Calculated properties

crystal; case; theory; remark; interstitial-solute surface segregation energy, bulk Ru reference, as-cleaved solute position (negative for favorable segregation) [eV]
nitrogen at the (11-22)[1-100] symmetric tilt grain boundary in hcp ruthenium; A = 0.95 nm² per solute; r²SCAN; "not checked against measurements; the host has moments that may be an artifact"; -2.79